Calculated properties

SiO2 in Fd-3m, +1% biaxial strain in the (110) plane | non-SCC DFTB (tight binding) | strain energy: 2.690 meV atom⁻¹ | direction-averaged in-plane stress σ$_{ip}$ (positive for tension): 2.653 GPa
Cu$_2$NiTi$_3$S$_8$ (copper nickel titanium sulfide) in R$\bar{3}$m, rhombohedral, -1.6% (0001) biaxial strain | CHGNet 0.3.0 (machine-learned potential) | strain energy: 3.250 meV atom⁻¹ | direction-averaged in-plane stress σ$_{ip}$ (positive for tension): -1.908 GPa
ordered Cd$_{0.5}$Zn$_{0.5}$Te in P3m1, trigonal, -0.8% (0001) biaxial strain | bond-order (force field) | strain energy: 0.301 meV atom⁻¹ | direction-averaged in-plane stress σ$_{ip}$ (positive for tension): -0.411 GPa
rutile GeO$_2$ in P4$_2$/mnm, tetragonal, +1.6% (001) biaxial strain | DFT (LDA) | strain energy: 5.309 meV atom⁻¹ | direction-averaged in-plane stress σ$_{ip}$ (positive for tension): 5.919 GPa
rock-salt PbSe in Fm$\bar{3}$m, cubic, +2% (111) biaxial strain | DFT-PBE | strain energy: 4.987 meV atom⁻¹ | direction-averaged in-plane stress σ$_{ip}$ (positive for tension): 1.322 GPa
MnFe$_3$Ni$_4$ intermetallic in I4/mmm, tetragonal, +1.5% uniaxial strain parallel to [001] | MEAM (force field) | strain energy: 1.461 meV atom⁻¹ | σ (uniaxial, tension positive): 2.707 GPa
Li$_2$CdSiS$_4$ in I$\bar{4}$, tetragonal, -1% uniaxial strain parallel to [001] | PBE+D3(BJ) | strain energy: 0.192 meV atom⁻¹ | σ (uniaxial, tension positive): -0.273 GPa
NbVN$_2$ (niobium vanadium nitride) in Pmm2, orthorhombic, -0.5% uniaxial strain parallel to [100] | MACE-MPA-0 (machine-learned potential) | strain energy: 0.316 meV atom⁻¹ | σ (uniaxial, tension positive): -2.073 GPa
GeSi5 in P3m1, +1.5% biaxial strain in the (0001) plane | PET-OMat-S (machine-learned potential) | strain energy: 5.717 meV atom⁻¹ | direction-averaged in-plane stress σ$_{ip}$ (positive for tension): 2.837 GPa
AuCdSn$_2$ intermetallic in P$\bar{6}$m2, hexagonal, +2.4% uniaxial strain parallel to [11$\bar{2}$0] | SevenNet-l3i5 (machine-learned potential) | strain energy: 0.650 meV atom⁻¹ | σ (uniaxial, tension positive): 0.335 GPa
In2PAs in P-4m2, -1% biaxial strain in the (110) plane | DFT-PBE | strain energy: 1.249 meV atom⁻¹ | direction-averaged in-plane stress σ$_{ip}$ (positive for tension): -0.752 GPa
HfZrTiN3 in I4mm, +0.75% biaxial strain in the (100) plane | SevenNet-l3i5 (machine-learned potential) | strain energy: 1.620 meV atom⁻¹ | direction-averaged in-plane stress σ$_{ip}$ (positive for tension): 3.054 GPa